DFT results

clean W(110), surface W atom (bonded to 10 W, and to Cl of the adsorbate; level with the adsorbate-free surface's top heavy atom; one of 3 alike) beside the adsorbed product of the step AlCl3 → AlCl2* + Cl*, areal coverage of 0.88 per square nanometer by r2SCAN on r2SCAN+rVV10 geometries (remark: the product may have lower forms) -> Bader atomic charge q(W) in the electronic ground state 0.13 e, final-state Bader charge of W, including the core-hole charge -0.42 e, highest minus lowest initial-state W 4f7/2 core-level shift (CLS) among like atoms 0.08 eV